Calculated properties

compound & case & method & thermoelectric power at 300 K and a carrier density of 1e+18 cm⁻³ [μV K⁻¹] & thermoelectric power at 300 K and a carrier density of 1e+19 cm⁻³ [μV K⁻¹] & thermoelectric power at 300 K and a carrier density of 1e+20 cm⁻³ [μV K⁻¹] & thermoelectric power at 300 K and a carrier density of 1e+21 cm⁻³ [μV K⁻¹] \\
\hline
yttrium monoaluminate perovskite & negative charge carriers (e⁻) & r2SCAN+SOC & -634 & -436 & -239 & -70 \\